First-principles data

crystal	symmetry	system	functional	remark	result
gas-phase dissociation TiCl2(NMe2)⁺ → TiCl2 + NMe2⁺ (rearranged)	-	-	ωB97M-V//ωB97X-D3(BJ)	not checked against measurements; unsure, as CCSD(T) disagrees	dissociation energy (T = 0 K) 1.33 eV
InSb (F-43m) with Si on 3.12% of the Sb sites (4.5×10²⁰ cm⁻³)	-	periodic array of neutral dopants, at the undoped r2SCAN+rVV10 lattice, no spin-orbit coupling	TASK on r²SCAN geometries	the same calculation in HSE06 missed its lab check	upward shift of the absorption onset energy 0.414 eV; hole Drude effective mass 0.365 m_e; unscreened plasma frequency 1.31 eV
W2C (tungsten carbide)	P-31m	interstitial Rh atom	RPBE on r²SCAN geometries	not checked against measurements	Rh defect formation energy (reference: elemental bulk Rh) 4.03 eV
hexagonal La2O3	-	Al substitutional on La paired with an interstitial H atom, charge 0, spin 1/2, about C1 symmetry, nucleus: La with 7 O at 2.33 to 2.76 Å, 6.75 Å from the atom with the most spin	DD-PBE0 on HSE06 geometries	this charge is never the stable one; the cell is far too small for this state; the isotropic part lacks core polarization	¹³⁹La Fermi contact hyperfine coupling 21.4 MHz; anisotropic HF constant b of ¹³⁹La (defined by A∥ = a + 2b) -0.37 MHz